Computed values

SnSrSe<sub>2</sub> (space group Pmn2<sub>1</sub>, orthorhombic) / r2SCAN+rVV10 / electron effective mass along the c axis 0.13 mₑ / electron effective mass along a 0.27 mₑ / electron mass parallel to the b-axis 10 mₑ